First-principles data

DFT-r2SCAN run on fluorinated anatase TiO2(101), with 5.2 terminal F and 5.2 bridging F per nm², recoil ejection of O from the surface, kick along the outward normal to the O atom, which has 3 O-Ti bonds to the surface and lies 1.99 Å below the highest atom, 1.16 nm² cell at 0 K finished: mean length of its O-Ti bonds to the surface (before the kick) = 1.96 Å, Bader charge of the kicked O (before the kick) = -1.14 e, mean Bader charge of the Ti bonded to it (before the kick) = 2.33 e